Relaxed structures from a DFT study of these cases:
- the N-S pair (interstitial N and S on Mo's site) in Mo (Im-3m); 108-site supercell
- interstitial N in Mo (Im-3m); 108-site supercell
- S on Mo's site in Mo (Im-3m); 108-site supercell

They can include metastable forms, forms that only their symmetry keeps from distorting, and reference structures, such as a clean host or a free molecule. Many lattices were held, and may come from another functional. Learned potentials proposed many of the starting structures, and made any amorphous part.

A supercell with interstitial N and S in place of Mo (107 Mo, 1 N and 1 S atoms), relaxed in r2SCAN:
109
Lattice="0 -9.4647 -9.4647 9.4647 -9.4647 0 -9.4647 -9.4647 0" pbc="T T T"
Mo 3.155 -22.084 -9.463
Mo -3.158 -18.932 -9.451
Mo 0.003 -18.932 -9.451
Mo -3.158 -15.772 -9.451
Mo 0.003 -15.772 -9.451
Mo 3.155 -12.62 -9.463
S 7.887 -17.352 -8.866
Mo 1.573 -23.667 -7.882
Mo -1.577 -23.61 -7.882
Mo -4.738 -20.512 -7.884
Mo -1.577 -20.511 -7.884
Mo 1.583 -20.512 -7.884
Mo 4.737 -20.502 -7.882
Mo -7.835 -17.352 -7.882
Mo -4.737 -17.352 -7.884
Mo -1.577 -17.352 -7.873
Mo 1.582 -17.352 -7.884
Mo 4.68 -17.352 -7.882
Mo -4.738 -14.192 -7.884
Mo -1.577 -14.192 -7.884
Mo 1.583 -14.192 -7.884
Mo 4.737 -14.202 -7.882
Mo -1.577 -11.094 -7.882
Mo 1.573 -11.037 -7.882
N 7.887 -17.352 -6.466
Mo 0.004 -22.097 -6.306
Mo -3.161 -18.935 -6.316
Mo 0.006 -18.935 -6.316
Mo 3.168 -18.933 -6.306
Mo 6.364 -18.875 -6.347
Mo -6.322 -15.771 -6.306
Mo -3.161 -15.769 -6.316
Mo 0.006 -15.769 -6.316
Mo 3.168 -15.771 -6.306
Mo 6.364 -15.829 -6.347
Mo 9.41 -15.829 -6.347
Mo -6.31 -12.62 -6.311
Mo -3.159 -12.607 -6.306
Mo 0.004 -12.607 -6.306
Mo 3.155 -12.62 -6.311
Mo 6.306 -12.632 -6.306
Mo 3.142 -9.468 -6.306
Mo -0.054 -9.41 -6.347
Mo -1.577 -17.352 -4.767
Mo -1.577 -20.513 -4.741
Mo 1.589 -20.518 -4.734
Mo -4.738 -17.352 -4.741
Mo 1.583 -17.352 -4.741
Mo 4.738 -17.352 -4.719
Mo -7.898 -14.207 -4.74
Mo -4.743 -14.186 -4.734
Mo -1.577 -14.191 -4.741
Mo 1.589 -14.186 -4.734
Mo 4.743 -14.207 -4.74
Mo 7.887 -14.202 -4.719
Mo 4.721 -11.053 -4.734
Mo -4.722 -11.032 -4.74
Mo -1.577 -11.037 -4.719
Mo 1.567 -11.032 -4.74
Mo 1.572 -7.887 -4.719
Mo -1.577 -7.887 -4.476
Mo 0.015 -18.944 -3.18
Mo -3.169 -15.76 -3.18
Mo 0.015 -15.76 -3.18
Mo 3.158 -15.774 -3.158
Mo -6.31 -12.62 -3.158
Mo -3.155 -12.617 -3.158
Mo 0.001 -12.617 -3.158
Mo 3.155 -12.62 -3.158
Mo 6.309 -12.622 -3.158
Mo -6.307 -9.465 -3.158
Mo 3.152 -9.465 -3.158
Mo 6.295 -9.479 -3.18
Mo 3.152 -6.309 -3.158
Mo 0.001 -3.158 -3.158
Mo 6.294 -15.759 -3.126
Mo -3.17 -9.48 -3.126
Mo 0.016 -9.48 -3.126
Mo 0.016 -6.294 -3.126
Mo -1.577 -17.352 -1.771
Mo 1.587 -17.352 -1.596
Mo -4.738 -14.192 -1.581
Mo -1.577 -14.187 -1.596
Mo 1.583 -14.192 -1.581
Mo 4.725 -14.19 -1.577
Mo 7.887 -11.052 -1.596
Mo -7.882 -11.048 -1.581
Mo -4.74 -11.05 -1.577
Mo -1.577 -11.044 -1.564
Mo 1.585 -11.05 -1.577
Mo 4.727 -11.048 -1.581
Mo -4.734 -7.887 -1.564
Mo 1.579 -7.887 -1.564
Mo 4.723 -7.887 -1.596
Mo -1.577 -4.73 -1.564
Mo 1.585 -4.725 -1.577
Mo -1.577 -7.887 -1.502
Mo 0.024 -15.75 0
Mo 3.157 -15.769 -0.004
Mo -3.161 -12.618 -0.004
Mo 0.006 -12.618 -0.004
Mo 6.304 -12.622 -0.004
Mo -6.308 -9.47 -0.004
Mo 3.153 -9.47 -0.004
Mo 6.285 -9.489 0
Mo 3.153 -6.304 -0.004
Mo 6.285 -6.285 0
Mo 0.006 -3.157 -0.004
Mo 0.024 -0.024 0

A supercell with interstitial N and S in place of Mo (107 Mo, 1 N and 1 S atoms), relaxed in r2SCAN:
109
Lattice="0 -9.4647 -9.4647 9.4647 -9.4647 0 -9.4647 -9.4647 0" pbc="T T T"
Mo -3.164 -22.085 -9.46
Mo -6.311 -18.939 -9.46
Mo -0.011 -12.606 -9.451
Mo 3.144 -12.631 -9.462
Mo -3.161 -18.935 -9.437
Mo 0.006 -18.933 -9.441
Mo -3.157 -15.768 -9.44
Mo 0.016 -15.76 -9.444
Mo 3.17 -15.788 -9.449
Mo 7.89 -17.349 -8.233
Mo 1.583 -23.656 -7.896
Mo -1.576 -23.646 -7.916
Mo -4.74 -20.514 -7.882
Mo -1.576 -20.512 -7.879
Mo 1.58 -20.517 -7.888
Mo 4.718 -20.519 -7.898
Mo -4.737 -17.35 -7.879
Mo 4.756 -17.389 -7.892
Mo -7.869 -17.35 -7.916
Mo -1.575 -17.349 -7.854
Mo 1.585 -17.348 -7.882
Mo -4.742 -14.194 -7.888
Mo -1.573 -14.187 -7.882
Mo 1.587 -14.189 -7.874
Mo 4.738 -14.21 -7.88
Mo -1.615 -11.015 -7.888
Mo 1.565 -11.037 -7.881
Mo -0.003 -22.095 -6.31
Mo -3.16 -18.935 -6.31
Mo 0.011 -18.935 -6.31
Mo 3.121 -18.916 -6.31
Mo -9.463 -15.773 -6.31
Mo -6.32 -15.776 -6.31
Mo -3.16 -15.763 -6.31
Mo 0.01 -15.764 -6.31
Mo 3.19 -15.791 -6.31
Mo 6.378 -15.808 -6.31
Mo -3.145 -12.655 -6.31
Mo -6.323 -12.632 -6.31
Mo -0.015 -12.585 -6.31
Mo 3.15 -12.625 -6.31
Mo 6.305 -12.645 -6.31
S -3.423 -9.805 -6.31
Mo 3.132 -9.469 -6.31
Mo -0.022 -9.391 -6.31
N -1.449 -7.767 -6.31
Mo -1.575 -17.349 -4.765
Mo -1.576 -20.512 -4.741
Mo 1.58 -20.517 -4.731
Mo -4.737 -17.35 -4.741
Mo 4.756 -17.389 -4.728
Mo 1.585 -17.348 -4.738
Mo -7.882 -14.192 -4.724
Mo -4.742 -14.194 -4.731
Mo -1.573 -14.187 -4.738
Mo 1.587 -14.189 -4.746
Mo 4.738 -14.21 -4.739
Mo 7.889 -14.181 -4.704
Mo -4.747 -11.054 -4.721
Mo -1.615 -11.015 -4.731
Mo 1.565 -11.037 -4.739
Mo 4.725 -11.05 -4.738
Mo 1.595 -7.885 -4.703
Mo -1.575 -7.884 -4.387
Mo -3.161 -18.935 -3.183
Mo 0.006 -18.933 -3.179
Mo -3.157 -15.768 -3.179
Mo 0.016 -15.76 -3.175
Mo 3.17 -15.788 -3.171
Mo -3.161 -12.615 -3.153
Mo -0.011 -12.606 -3.168
Mo 3.144 -12.631 -3.158
Mo 6.301 -12.621 -3.159
Mo -6.305 -9.471 -3.154
Mo 3.154 -9.474 -3.159
Mo -6.321 -12.63 -3.139
Mo 0.014 -9.483 -3.111
Mo -3.173 -6.295 -3.11
Mo 0.011 -6.298 -3.117
Mo 3.151 -6.307 -3.147
Mo 0.003 -3.159 -3.148
Mo -3.159 -9.465 -3.048
Mo -1.566 -17.341 -1.701
Mo 1.589 -17.351 -1.602
Mo -4.735 -14.195 -1.578
Mo -1.577 -14.185 -1.602
Mo 1.586 -14.188 -1.592
Mo 4.73 -14.195 -1.577
Mo -4.746 -11.055 -1.569
Mo 4.719 -11.055 -1.586
Mo -7.885 -11.044 -1.578
Mo -1.576 -11.046 -1.554
Mo 1.58 -11.044 -1.576
Mo 7.888 -11.046 -1.601
Mo -4.736 -7.886 -1.552
Mo 1.589 -7.886 -1.553
Mo 4.728 -7.886 -1.603
Mo -1.577 -4.721 -1.553
Mo 1.586 -4.723 -1.563
Mo -1.566 -7.876 -1.454
Mo 6.306 -9.465 -0.107
Mo 0.014 -18.948 -0.044
Mo -3.173 -15.76 -0.044
Mo 0.011 -15.763 -0.038
Mo 3.151 -15.772 -0.008
Mo 0.003 -12.623 -0.007
Mo 3.143 -12.63 -0.016
Mo 6.303 -12.615 -0.002
Mo 3.159 -9.471 -0.001

A supercell with interstitial N and S in place of Mo (107 Mo, 1 N and 1 S atoms), relaxed in r2SCAN:
109
Lattice="0 -9.4647 -9.4647 9.4647 -9.4647 0 -9.4647 -9.4647 0" pbc="T T T"
Mo -3.16 -22.086 -9.461
Mo 0.006 -22.082 -9.463
Mo 6.304 -22.083 -9.461
Mo 0.006 -12.621 -9.463
Mo -3.16 -18.933 -9.436
Mo 0.001 -18.936 -9.43
Mo -3.16 -15.771 -9.436
Mo 0.001 -15.768 -9.43
Mo 7.876 -17.352 -8.218
Mo -7.898 -17.352 -7.972
Mo -1.559 -23.675 -7.894
Mo 1.582 -23.665 -7.89
Mo -4.735 -20.515 -7.883
Mo -1.579 -20.524 -7.885
Mo 1.59 -20.512 -7.883
Mo 4.75 -20.503 -7.888
Mo -4.748 -17.352 -7.878
Mo -1.577 -17.352 -7.854
Mo 1.589 -17.352 -7.887
Mo 4.737 -17.352 -7.905
Mo -4.735 -14.189 -7.883
Mo -1.579 -14.18 -7.885
Mo 1.59 -14.192 -7.883
Mo 4.75 -14.201 -7.888
Mo -1.559 -11.029 -7.894
Mo 1.582 -11.039 -7.89
Mo 0.001 -22.096 -6.313
Mo -3.162 -18.941 -6.313
Mo 0.006 -18.935 -6.308
Mo 3.175 -18.927 -6.311
Mo -6.342 -15.788 -6.305
Mo -3.162 -15.762 -6.313
Mo 0.006 -15.769 -6.308
Mo 3.175 -15.777 -6.311
Mo 6.35 -15.797 -6.308
Mo -6.302 -12.622 -6.314
Mo -3.147 -12.601 -6.305
Mo 0.001 -12.607 -6.313
Mo 3.162 -12.617 -6.314
Mo 6.318 -12.639 -6.305
Mo 3.123 -9.452 -6.305
Mo -3.115 -9.443 -6.308
Mo 0.007 -9.444 -6.313
N -1.443 -7.887 -6.281
Mo 0.007 -6.331 -6.313
Mo -1.581 -17.352 -4.761
S 1.888 -7.887 -4.763
Mo -1.578 -20.515 -4.739
Mo 1.586 -20.517 -4.741
Mo -4.69 -17.352 -4.741
Mo 1.59 -17.352 -4.744
Mo 4.743 -17.352 -4.712
Mo -7.906 -14.169 -4.733
Mo -4.744 -14.194 -4.738
Mo -1.578 -14.189 -4.739
Mo 1.586 -14.186 -4.741
Mo 4.741 -14.203 -4.74
Mo 7.894 -14.202 -4.705
Mo 1.559 -11.071 -4.733
Mo -4.724 -11.036 -4.74
Mo -1.571 -11.037 -4.705
Mo 4.72 -11.046 -4.738
Mo -1.623 -7.887 -4.359
Mo 0.001 -22.075 -3.153
Mo -3.164 -18.938 -3.175
Mo 0 -18.932 -3.181
Mo 3.15 -18.934 -3.157
Mo -3.164 -15.766 -3.175
Mo 0 -15.771 -3.181
Mo 3.15 -15.77 -3.157
Mo -6.306 -12.623 -3.151
Mo -3.158 -12.622 -3.158
Mo 0.001 -12.629 -3.153
Mo 3.159 -12.617 -3.151
Mo 6.307 -12.618 -3.158
Mo 3.132 -9.451 -3.178
Mo 3.132 -6.324 -3.178
Mo -3.188 -9.49 -3.092
Mo 0.011 -9.489 -3.095
Mo -3.188 -6.284 -3.092
Mo 0.011 -6.285 -3.095
Mo -1.581 -17.352 -1.688
Mo 1.582 -17.352 -1.601
Mo -4.744 -14.193 -1.586
Mo -1.584 -14.184 -1.59
Mo 1.587 -14.188 -1.59
Mo 4.732 -14.181 -1.565
Mo -7.878 -11.051 -1.59
Mo -4.733 -11.058 -1.565
Mo 7.881 -11.055 -1.59
Mo -1.568 -11.038 -1.563
Mo 1.582 -11.044 -1.574
Mo 4.72 -11.047 -1.586
Mo -4.743 -7.887 -1.554
Mo 4.714 -7.887 -1.604
Mo -1.568 -4.736 -1.563
Mo 1.582 -4.73 -1.574
Mo -1.582 -7.887 -1.456
Mo 1.553 -7.887 -1.534
Mo 0.014 -18.952 -0.054
Mo -3.177 -15.758 -0.051
Mo 0.014 -15.752 -0.054
Mo 6.288 -9.481 -0.051
Mo 3.161 -15.765 0.001
Mo 3.151 -12.618 -0.002
Mo -6.303 -9.475 0.001
Mo 3.156 -9.471 -0.002
Mo 3.156 -6.304 -0.002
Mo 3.151 -3.157 -0.002

A supercell with interstitial N and S in place of Mo (107 Mo, 1 N and 1 S atoms), relaxed in r2SCAN:
109
Lattice="0 -9.4647 -9.4647 9.4647 -9.4647 0 -9.4647 -9.4647 0" pbc="T T T"
Mo -3.119 -22.09 -9.459
Mo 3.158 -22.077 -9.462
Mo 6.326 -18.954 -9.462
Mo 3.142 -12.621 -9.464
Mo 6.811 -16.118 -9.096
Mo 1.593 -23.649 -7.885
Mo -4.736 -20.518 -7.891
Mo -1.58 -20.488 -7.887
Mo 1.572 -20.504 -7.894
Mo 4.718 -20.492 -7.885
Mo -4.744 -17.354 -7.886
Mo 1.53 -17.362 -7.879
Mo -7.853 -17.318 -7.901
Mo -1.603 -17.346 -7.894
Mo 4.643 -17.326 -7.894
Mo -4.735 -14.189 -7.883
Mo -1.596 -14.184 -7.888
Mo 1.547 -14.177 -7.874
Mo 4.768 -14.229 -7.937
Mo -1.59 -11.089 -7.903
Mo 1.575 -11.031 -7.891
Mo -1.517 -23.581 -7.848
S 7.921 -17.772 -7.835
Mo 0.003 -22.062 -6.308
Mo -3.172 -18.931 -6.305
Mo -0.015 -18.926 -6.311
Mo 3.138 -18.935 -6.306
Mo 6.294 -18.916 -6.325
Mo -9.454 -15.769 -6.314
Mo -6.302 -15.772 -6.304
Mo -3.166 -15.771 -6.302
Mo -0.021 -15.765 -6.313
Mo 3.121 -15.766 -6.303
Mo 6.31 -15.776 -6.269
Mo -6.313 -12.618 -6.302
Mo -3.166 -12.614 -6.3
Mo -0.005 -12.603 -6.3
Mo 3.158 -12.618 -6.317
Mo 6.301 -12.615 -6.307
Mo 3.144 -9.468 -6.306
Mo -0.016 -9.446 -6.324
Mo -1.58 -17.353 -4.751
Mo 4.735 -14.202 -4.758
Mo -1.58 -20.5 -4.739
Mo 1.58 -20.512 -4.732
Mo -4.737 -17.351 -4.719
Mo 4.723 -17.354 -4.749
Mo 1.572 -17.35 -4.734
Mo -7.898 -14.205 -4.748
Mo -4.74 -14.194 -4.714
Mo -1.579 -14.19 -4.738
Mo 1.58 -14.183 -4.728
Mo 7.888 -14.184 -4.733
Mo -4.735 -11.046 -4.726
Mo -1.581 -11.036 -4.735
Mo 1.578 -11.036 -4.734
Mo 4.724 -11.044 -4.733
Mo -1.589 -7.855 -4.711
Mo 1.571 -7.88 -4.744
Mo -0.002 -22.076 -3.169
Mo 0.006 -18.937 -3.173
Mo -3.122 -15.777 -3.155
Mo 0.024 -15.763 -3.177
Mo 3.161 -15.775 -3.162
Mo -0.004 -12.618 -3.154
Mo 3.153 -12.609 -3.164
Mo 6.307 -12.613 -3.164
Mo -6.31 -9.471 -3.159
Mo -3.166 -9.475 -3.165
Mo -0.007 -9.473 -3.171
Mo 3.157 -9.453 -3.156
Mo 6.3 -9.466 -3.152
Mo -0.015 -6.306 -3.156
Mo 3.14 -6.309 -3.156
Mo 6.297 -15.771 -3.15
Mo -6.293 -12.629 -3.145
Mo -3.147 -12.634 -3.14
Mo -1.517 -17.368 -1.676
Mo 1.595 -17.358 -1.589
Mo -1.561 -14.2 -1.573
Mo 1.594 -14.196 -1.578
Mo 4.727 -14.182 -1.595
Mo -4.735 -11.063 -1.58
Mo -7.883 -11.038 -1.584
Mo -1.579 -11.038 -1.584
Mo 1.577 -11.046 -1.592
Mo 4.728 -11.02 -1.58
Mo 7.89 -11.045 -1.594
Mo -4.735 -7.895 -1.586
Mo -1.596 -7.888 -1.593
Mo 1.547 -7.902 -1.597
Mo -1.593 -4.727 -1.584
Mo 1.55 -4.712 -1.602
Mo -4.699 -14.242 -1.532
Mo 4.77 -7.833 -1.54
Mo 0.003 -18.925 -0.009
Mo 0.094 -15.747 -0.04
Mo 0.023 -12.603 -0.01
Mo 6.297 -12.619 -0.006
Mo -6.31 -9.475 -0.005
Mo -3.167 -9.473 -0.004
Mo -0.019 -9.462 -0.009
Mo 3.132 -9.471 -0.009
Mo -6.282 -6.306 -0.006
Mo -3.177 -6.309 -0.001
Mo -0.08 -6.306 -0.003
Mo 2.898 -6.306 -0.005
N 4.904 -6.294 -0.006
Mo -0.011 -3.151 -0.007
